Simulation summary

RbFeS2(0 0 1) surface in #15, t_film = 7.2 Å | DFT-PBEsol | electron affinity: 4.40 eV